Calculated properties

Formula & Symmetry & Case & Method & Result \\
\hline
Mn6Te5S & R3 & +0.8% uniaxial strain along [11-20] & r²SCAN & net magnetic moment 0.00 μB/atom \\
NiCo3Ti2Si4 & C222 & - & SevenNet-l3i5 (machine-learned potential) & formation energy -0.68 eV/atom \\